We ran r2SCAN+rVV10 on one Cl2 molecule in densified amorphous SiO2 (at one cell's bottleneck, in a ring of 9 Si and 9 O atoms, centred 1.81 Å from the nearest atom of the undisturbed glass, closest contact Cl to O 2.54 Å, at the transition state) (remark: the glass is a bond-switching model; for the intact gas, which may also react with the glass) and found that its harmonic wavenumber of the guest with the glass held still (highest mode) is 530 cm-1, its harmonic wavenumber of the guest with the glass held still (2nd highest mode) is 310 cm-1, its harmonic wavenumber of the guest with the glass held still (3rd highest mode) is 230 cm-1, its harmonic wavenumber of the guest with the glass held still (4th highest mode) is 170 cm-1 and its harmonic wavenumber of the guest with the glass held still (5th highest mode) is 160 cm-1.